## Y3Pd2Ga9 (Immm, no. 71)
r²SCAN results
lightness (L*): 83
CIELAB red-green coordinate a*: 0.00
CIE b*: 3
chroma C*: 3

## TiPdAuGa (F-43m, no. 216)
r²SCAN results
lightness (L*): 75
CIELAB red-green coordinate a*: -9
CIE b*: -3
chroma C*: 9